Simulation summary

formula	space group	case	method	remark	result	expt.
Ta2W2Ag	I4/mmm	-	optB86b-vdW	-	density of states within about 0.2 eV of the Fermi level 0.875 states/eV per atom	-
Ca3Mg2Cu2P4	P-3m1	-	HSE06 hybrid DFT	-	volume 19.8 Å³ per atom	-
YCu2Al3	P6/mmm	-	AM05	-	bulk modulus 107 GPa	-
rhombohedral Sb4Se3	#166	-	PET-OMat-S+D3(BJ) (machine-learned potential)	-	lowest optical phonon at the zone centre (negative if imaginary) 30.50 cm⁻¹	-
tetragonal Ge2Sn	#119	-	WC	-	volume 26.7 Å³ per atom	-
Mg2SbAs3	C2	-	optB86b-vdW	-	calculated band gap 0.85 eV	-
trigonal Ge3S5Se	#156	lattice fixed to that of Pt3SeS5	r2SCAN+D3(BJ)	-	lowest optical phonon at the zone centre (negative if imaginary) 41.81 cm⁻¹	-
tetragonal K4Na4OSSe2	#107	-	DFT (PBEsol)	doubtful: the cell and its end members may not have kept one structure	energy of mixing from K2Na2SSe and K2Na2OSe in the P4mm structure -0.201 meV/atom	-
TiNbMoZn	P4mm	-2% uniaxial strain along [001]	DFT (PBEsol)	-	volume 15.5 Å³ per atom	-
trigonal O2Ti	#154	-	HSE06 hybrid DFT	-	calculated band gap 5.03 eV	O2Ti (tetragonal): band gap = 3.05 eV
tetragonal Hg4MgSe4Te	#119	-	r2SCAN meta-GGA	-	lowest optical phonon at the zone centre (negative if imaginary) 10.52 cm⁻¹	-
tetragonal AlN3Sc2	#139	at a pressure of 4.5 GPa	HSE06 hybrid DFT	-	volume 10.3 Å³ per atom	-
monoclinic CdMg2STe4Zn2	#8	-	DFT (PBEsol)	-	longitudinal speed of sound in a polycrystal 3.772 km/s; transverse speed of sound in a polycrystal 1.879 km/s; elastic Debye temperature 204.1 K	-
monoclinic HfPtS8Sn2	#12	(100) in-plane biaxial strain of +1.5%	DFT (PBEsol)	-	energy relative to the unstrained cell 1.962 meV/atom; mean in-plane stress, positive in tension 0.917 GPa	-
tetragonal NiSiSn2Sr	#107	-	DFT (PBEsol)	-	density of states within about 0.2 eV of the Fermi level 0.308 states/eV per atom; shear modulus (Hill average) 39.20 GPa; Young's modulus (Hill average) 100.1 GPa; elastic constant C11 119.2 GPa; elastic constant C12 51.70 GPa; elastic constant C13 52.19 GPa	-
trigonal Cd4Hg2SeTe5	#156	-	GAM	-	lowest optical phonon at the zone centre (negative if imaginary) 15.59 cm⁻¹	-